Simulation summary

RPBE on r2SCAN geometries run on initially clean a-HfO2 carrying 0.8 HBr per square nanometre, recoil ejection of Br from the surface, kick along the outward normal to the Br atom, which has 1 Br-Hf bond to the surface and is outermost, 1.19 nm² cell at 0 K (remark: not checked against measurements; a learned potential made the glass) finished: frozen-atom removal energy (to take neutral Br far away with every atom frozen) = 4.55 eV
hybrid DFT (HSE06) run on polar Pca2₁ Hf0.5Zr0.5O2 with cation-site fractions of 12.5% La and 6.25% Mo, stress-free, one quasi-random Hf13Zr13La4Mo2O64 cell (remark: not checked against measurements; the polar phase is strongly distorted) finished: mean optical permittivity = 4.55